Simulation summary

r2SCAN with spin–orbit coupling run on Ag2 Si2 Sr1 [I4/mmm, No. 139] (remark: The undoped crystal's own electrons and holes change the coefficient by 10 μV/K or more up to 10²⁰ per cm³ at 300 K, up to 10²¹ at 600 K and up to 10²¹ at 900 K, and the second set's often at heavier doping and lower temperature too. Those values hang on the overlap, and on giving electrons and holes the same relaxation time. r2SCAN can close a real gap) finished: undoped Seebeck coefficient (a, 300 K) = -1 μV/K, undoped Seebeck coefficient (a, 600 K) = -2 μV/K, undoped Seebeck coefficient (a, 900 K) = -2 μV/K, undoped Seebeck coefficient (c, 300 K) = 1 μV/K, undoped Seebeck coefficient (c, 600 K) = 3 μV/K, undoped Seebeck coefficient (c, 900 K) = 6 μV/K
HSE06 with spin–orbit coupling run on spinel Y₂MgS₄ [Fd3̄m, No. 227], n-type carriers finished: highest power factor over relaxation time (300 K) = 2.6 ×10¹⁰ W/(m K² s), highest power factor over relaxation time (600 K) = 9.2 ×10¹⁰ W/(m K² s), highest power factor over relaxation time (900 K) = 22 ×10¹⁰ W/(m K² s)
HSE06 run on Dy2 O12 W3 [C2/c, No. 15] finished: electronic permittivity = 3.71, refractive index = 1.93, birefringence = 0.040, reflectance below the gap = 0.100, electronic polarisability = 25.8 Å³ per formula unit
HSE06 with spin–orbit coupling run on lanarkite-type Pb₂O(SeO₄), n-type carriers finished: Seebeck coefficient at 600 K (doping 1e+18 per cm³) = -563 μV/K, Seebeck coefficient at 600 K (doping 1e+19 per cm³) = -365 μV/K, Seebeck coefficient at 600 K (doping 1e+20 per cm³) = -176 μV/K, Seebeck coefficient at 600 K (doping 1e+21 per cm³) = -50 μV/K
r2SCAN+rVV10 run on As1 Ge1 [R3m, No. 160], at 300 K finished: lattice thermal conductivity (a) = 44 W/(m K), lattice thermal conductivity (b) = 44 W/(m K), lattice thermal conductivity (c) = 2.9 W/(m K)
r2SCAN run on Na3VO4·3H2O [R3] finished: highest polar longitudinal frequency = 3333 cm-1
r2SCAN run on Ga1 K1 O6 Se2 [Pnma, No. 62], at 300 K finished: lattice thermal conductivity within one 100 nm grain (a) = 1.2 W/(m K), lattice thermal conductivity within one 100 nm grain (b) = 3.0 W/(m K), lattice thermal conductivity within one 100 nm grain (c) = 0.92 W/(m K)
r2SCAN+rVV10 and r2SCAN run on alpha-MoO3 [Pnma] finished: strongest Raman line = 786 cm-1, strongest Raman line percent of area = 48, strongest Raman line efficiency = 4100 ×10⁻⁹ per cm per sr, total Raman efficiency = 8600 ×10⁻⁹ per cm per sr, mean electronic permittivity = 5.06 [expt.: electronic permittivity = 5.31]
HSE06 with spin–orbit coupling run on As2Te2Se [R-3m] finished: undoped Seebeck coefficient (600 K) = -159 μV/K, undoped Seebeck coefficient (900 K) = -105 μV/K
r2SCAN and r2SCAN+rVV10 run on ordered Zr₀.₅Ti₀.₅S₃ [Pm, No. 6] (remark: signs depend on the cell's orientation) finished: ions' part of the Pockels coefficient (r42) = -1.43 pm/V, ions' part of the Pockels coefficient (r33) = 0.49 pm/V, ions' part of the Pockels coefficient (r51) = -0.32 pm/V, ions' part of the Pockels coefficient (r13) = -0.13 pm/V, ions' part of the Pockels coefficient (r23) = 0.06 pm/V, ions' part of the Pockels coefficient (r62) = -0.41 pm/V
HSE06 run on Be1 Cs1 F3 [Pnma, No. 62] finished: electronic permittivity = 1.94, refractive index = 1.39, birefringence = 0.003, reflectance below the gap = 0.027, electronic polarisability = 5.19 Å³ per formula unit
r2SCAN run on Ba2 Cu1 F7 [C2/c, No. 15] (remark: without LO-TO splitting) finished: highest zone-center phonon = 654 cm-1
r2SCAN run on Ga1 Li1 O4 Si1 [R3, No. 146] finished: largest shear thickness coupling k2 = 0.1 %, largest clamped film e31f = 0.06 C/m², largest harvesting figure = 0.08 GPa
r2SCAN run on CdZnGe2P4 [I-4] (remark: signs depend on the cell's orientation) finished: Pockels coefficient (r63) = -3.44 pm/V, Pockels coefficient (r41) = -3.39 pm/V, Pockels coefficient (r13) = -0.10 pm/V, Pockels coefficient (r51) = -0.10 pm/V
r2SCAN run on KZn(HPO4)(H2PO4)·H2O [P-1] (remark: without LO-TO splitting) finished: highest zone-center phonon = 3579 cm-1
r2SCAN with spin–orbit coupling run on C₆H₄Ag₂N₄ [P2₁/c, No. 14], valence-band holes finished: Seebeck coefficient at 300 K (doping 1e+18 per cm³) = 638 μV/K, Seebeck coefficient at 300 K (doping 1e+19 per cm³) = 440 μV/K, Seebeck coefficient at 300 K (doping 1e+20 per cm³) = 248 μV/K, Seebeck coefficient at 300 K (doping 1e+21 per cm³) = 96 μV/K
r2SCAN run on KHSeO3 [P-1] finished: vibrational free energy (50 K) = 98 meV/atom, vibrational free energy (100 K) = 95 meV/atom, vibrational free energy (200 K) = 82 meV/atom, vibrational free energy (298 K) = 61 meV/atom, vibrational free energy (600 K) = -36 meV/atom, vibrational free energy (1000 K) = -215 meV/atom
r2SCAN run on C40 TaGe₂ finished: plasma energy = 3.9 eV, root mean square Fermi speed = 0.47 ×10⁶ m/s, coupling weighted logarithmic mean phonon energy = 16 meV, coupling weighted root mean square phonon energy = 18 meV, lambda times mean square phonon energy = 200 meV², phonon energy below which half of lambda lies = 15 meV
r2SCAN run on C1 La2 O7 Si1 [P1̄, No. 2] finished: electron Frohlich coupling = 12.0, hole Frohlich coupling = 5.94, mean longitudinal polar phonon = 56 meV
r2SCAN run on C6 Co1 N6 Rb3 [P2₁/c, No. 14] finished: electronic permittivity = 2.39, ionic permittivity = 2.80, refractive index = 1.55, birefringence = 0.016, reflectance below the gap = 0.046, electronic polarisability = 24.0 Å³ per formula unit
r2SCAN+U run on Ni1 O8 V3 [P1, No. 1], at 600 K finished: median free path (heat carriers) = 13 nm, median speed (heat carriers) = 3.6 km/s, median lifetime (heat carriers) = 2.9 ps
r2SCAN run on Ba2CuZnO2Se2 [P3m1], at 300 K finished: frequency below which heat is carried in 100 nm grains (50%) = 54 cm-1, frequency below which heat is carried in 100 nm grains (90%) = 130 cm-1
r2SCAN run on Cr8 Fe1 S16 Zn3 [R3m, No. 160], at 600 K finished: frequency below which heat is carried in 100 nm grains (50%) = 71 cm-1, frequency below which heat is carried in 100 nm grains (90%) = 166 cm-1
r2SCAN run on Na3ScCl6 [P21/c] finished: nearest neighbours (Sc–Cl) = 2.48 Å, nearest neighbours (Na–Cl) = 2.72 Å